Computed values

amorphous In2O3, one He atom, at one cell's bottleneck, in a ring of 5 In and 5 O atoms, centred 1.41 Å from the nearest atom of the undisturbed glass, closest contact He to O 2.04 Å, at the transition state
functional: r2SCAN+rVV10
remark: a learned potential made the glass; bonds of the glass change
He Bader charge: -0.04 e
Δr_max of the host atoms: 1.20 angstrom
E_strain (glass): 0.97 eV